Calculated properties

crystal & case & theory & atomic spin population (Voronoi partitioning) [electrons] \\
\hline
Si-I & hydrogen interstitial neighboring the iron interstitial (H$_{\mathrm{i}}$–Fe$_{\mathrm{i}}$), charge +2, spin 3/2, about Cs symmetry, nucleus: Si with 1 H at 1.59 Å, 3 Si at 2.34 to 2.41 Å and 1 Fe at 2.47 Å, 2.47 Å from the atom with the most spin & PBEsol on HSE06 geometries & -0.012 \\